Computed values

79.5SiO₂-13.9Y₂O₃-6.6P₂O₅ glass (mol%) was studied in r2SCAN+rVV10 (remark: a learned potential made the glass), where its κ_min (Cahill-Pohl, 300 K) equals 0.97 W/mK, its Cahill minimum lattice thermal conductivity κ_min at high temperature equals 1.1 W/mK, its longitudinal elastic wave speed equals 5.27 km/s and its transverse sound velocity equals 3.10 km/s.

Within r2SCAN+rVV10, As₁₄Se₅₉Te₂₇ glass (remark: a learned potential made the glass; this method failed its lab check; its conductivities tend to be low) is found to have a harmonic (Allen-Feldman) thermal conductivity at 600 K of 0.139 W/mK.

Si₀.₆Mg₀.₄O₀.₇₀₂N₀.₅₉₈ glass was studied in r2SCAN+rVV10 (remark: a learned potential made the glass), where its high-frequency dielectric constant equals 3.22 and its ε(0) equals 8.48.

Within r2SCAN+rVV10, Si₃₁As₂₄Se₄₅ glass (remark: a learned potential made the glass; this method failed its lab check; its conductivities tend to be low) is found to have a harmonic (Allen-Feldman) thermal conductivity at 600 K of 0.175 W/mK.